Calculated properties

r2SCAN meta-GGA gives SrNbO3 (space group Cmcm) a niobium 4d occupation number per atom of 2.9, a Nb 4d-band center vs. E_F (occupied states) of -5.39 eV, an oxygen 2p occupation number per atom of 5.0 and an O 2p-band center vs. E_F (occupied states) of -5.36 eV.

r2SCAN meta-GGA gives AgBi2RuO6 (space group R3) a ruthenium 4d occupation number per atom of 5.7, an occupied Ru 4d band center relative to the valence band maximum of -4.15 eV, an oxygen 2p occupation number per atom of 4.9 and an occupied O 2p band center relative to the valence band maximum of -3.60 eV.

r2SCAN meta-GGA predicts that NbSn₂Ti₅ (space group I4/mmm) has a tin 5p occupation number per atom of 3.1 and a Sn 5p-band center vs. E_F (occupied states) of -3.04 eV.

r2SCAN+U predicts that NaUICl4 (space group C2/m) has a uranium 6d occupation number per atom of 2.2, a uranium 5f occupation number per atom of 2.8, an occupied U 5f band center relative to the valence band maximum of -0.76 eV, an iodine 5p occupation number per atom of 5.2, an occupied I 5p band center relative to the valence band maximum of -1.21 eV and a chlorine 3p occupation number per atom of 5.4.

r2SCAN meta-GGA predicts that Bi₂SbZr₆ (space group P6̄2m) has an antimony 5s occupation number per atom of 1.4, a Sb 5s-band center vs. E_F (occupied states) of -10.76 eV, an antimony 5p occupation number per atom of 3.5 and a Sb 5p-band center vs. E_F (occupied states) of -4.16 eV.

r2SCAN meta-GGA gives LaP₄Y₃ (space group Cmmm) a lanthanum 5d occupation number per atom of 2.0, a lanthanum 4f occupation number per atom of 0.2, a La 4f-band center vs. E_F (occupied states) of -1.48 eV, an yttrium 4d occupation number per atom of 1.9, a phosphorus 3p occupation number per atom of 4.0 and a P 3p-band center vs. E_F (occupied states) of -1.99 eV.

r2SCAN meta-GGA gives AlGa₄In (space group C2/m) a gallium 4p occupation number per atom of 2.0, a Ga 4p-band center vs. E_F (occupied states) of -3.85 eV, an aluminum 3p occupation number per atom of 1.7 and an Al 3p-band center vs. E_F (occupied states) of -4.22 eV.

r2SCAN meta-GGA gives Y3Cu4Ge2Si2 (space group Immm) an yttrium 4d occupation number per atom of 2.2, an Y 4d-band center vs. E_F (occupied states) of -2.70 eV, a copper 3d occupation number per atom of 9.7, a Cu 3d-band center vs. E_F (occupied states) of -3.34 eV, a germanium 4s occupation number per atom of 1.4 and a Ge 4s-band center vs. E_F (occupied states) of -8.94 eV.

r2SCAN meta-GGA gives Mg2Ni5P3 (space group Cmc21) a nickel 3d occupation number per atom of 8.9, a Ni 3d-band center vs. E_F (occupied states) of -2.35 eV, a phosphorus 3p occupation number per atom of 4.2 and a P 3p-band center vs. E_F (occupied states) of -5.22 eV.

r2SCAN+rVV10 predicts that C₁₆H₁₂CoN₂O₄ (space group Cc) has a nitrogen 2p occupation number per atom of 3.4, an occupied N 2p band center relative to the valence band maximum of -5.46 eV, a hydrogen 1s occupation number per atom of 0.7, an occupied H 1s band center relative to the valence band maximum of -6.54 eV, a cobalt 3d occupation number per atom of 7.2 and an occupied Co 3d band center relative to the valence band maximum of -1.84 eV.

r2SCAN+rVV10 gives BF₇Sn₂ (space group Pnma) a fluorine 2p occupation number per atom of 5.6 and an occupied F 2p band center relative to the valence band maximum of -4.11 eV.

r2SCAN+U predicts that CrIn₃O₆ (space group P2₁/c) has an oxygen 2p occupation number per atom of 4.9 and an occupied O 2p band center relative to the valence band maximum of -2.99 eV.

r2SCAN meta-GGA predicts that FeGa₈Ho₂ (space group P4/mmm) has a holmium 5d occupation number per atom of 2.6, a Ho 5d-band center vs. E_F (occupied states) of -2.92 eV, an iron 3d occupation number per atom of 6.9, a Fe 3d-band center vs. E_F (occupied states) of -2.32 eV, a gallium 4s occupation number per atom of 1.1 and a Ga 4s-band center vs. E_F (occupied states) of -6.43 eV.

r2SCAN meta-GGA gives AlNiPt₆ (space group Fmmm) a nickel 3d occupation number per atom of 8.7, a Ni 3d-band center vs. E_F (occupied states) of -2.03 eV, a platinum 5d occupation number per atom of 9.0, a Pt 5d-band center vs. E_F (occupied states) of -3.45 eV, an aluminum 3p occupation number per atom of 2.3 and an Al 3p-band center vs. E_F (occupied states) of -4.77 eV.

r2SCAN meta-GGA predicts that NiPt₇Rh₄ (space group P3̄m1) has a nickel 3d occupation number per atom of 8.7, a Ni 3d-band center vs. E_F (occupied states) of -2.28 eV, a rhodium 4d occupation number per atom of 8.2, a Rh 4d-band center vs. E_F (occupied states) of -2.78 eV, a platinum 5d occupation number per atom of 8.9 and a Pt 5d-band center vs. E_F (occupied states) of -3.70 eV.

r2SCAN meta-GGA predicts that Ni4IrPd3 (space group I4/mmm) has a nickel 3d occupation number per atom of 8.7, a Ni 3d-band center vs. E_F (occupied states) of -2.09 eV, an iridium 5d occupation number per atom of 8.0, an Ir 5d-band center vs. E_F (occupied states) of -3.23 eV, a palladium 4d occupation number per atom of 9.3 and a Pd 4d-band center vs. E_F (occupied states) of -3.34 eV.